r2SCAN predicts that Bi on AlSb(001) has an interface energy of 0.538 J/m².

r2SCAN+rVV10 with HSE06 band edges predicts that a film of Ti2C(110) [Fd-3m] on NaH(100) [Fm-3m] (remark: this method failed a lab check: a barrier's change between two metals on one substrate) has an electron barrier of 2.35 eV and a hole barrier of 2.55 eV.

r2SCAN+rVV10 predicts that a vertical CH/PtTeSe heterostructure of monolayers has a binding energy of 14.1 meV/Å², a spacing of 2.74 Å and an interface dipole of -0.204 eV.

r2SCAN+rVV10 predicts that Na2HgO2(110) [I4/mmm] covered by CuGaSe2(110) [I-42d] has a work of separation of 0.586 J/m², a shortest distance across of 1.86 Å and an interface dipole of 2.22 eV.

r2SCAN+rVV10 predicts that TbN(100) [Fm-3m] covered by La2O2Se(0001) [P-3m1] has a work of separation of 1.32 J/m², a shortest distance across of 2.24 Å and an interface dipole of -0.126 eV.

r2SCAN+rVV10 gives the interface between Pt(111) and lithium niobate-type LiTaO3(11−20) a spacing of 1.96 Å.

r2SCAN+rVV10 with HSE06 band edges gives the interface between Sb(0001) and rutile-type MgF2(100) an electron barrier of 2.49 eV.

r2SCAN+rVV10 predicts that Li2CN2(101) [I4/mmm] covered by Nb5Se4(100) [I4/m], coincidence cell 2 has a shortest distance across of 2.38 Å and an interface dipole of 1.04 eV.

r2SCAN+rVV10 gives I41md TaAs(103) on R-3 Pd20Te7(11-20) a work of separation of 1.95 J/m², a shortest distance across of 2.45 Å and a contact potential of -0.0608 eV.

r2SCAN+rVV10 gives P21/m HfS3(001) on Pbcn Rh2O3(001) a work of separation of 0.597 J/m², a shortest distance across of 2.45 Å and an interface dipole of -1.05 eV.

r2SCAN+rVV10 gives Cs2PtCl6(111) [Fm-3m] covered by GaSe(0001) [P6_3/mmc] a work of separation of 0.248 J/m², a shortest distance across of 3.73 Å and an interface dipole of 0.116 eV.

r2SCAN+rVV10 gives AgCoO2(10-10) [P6_3/mmc] covered by Ge(110) [Fd-3m] a work of separation of 1.32 J/m², a shortest distance across of 1.90 Å and an interface dipole of -0.0687 eV.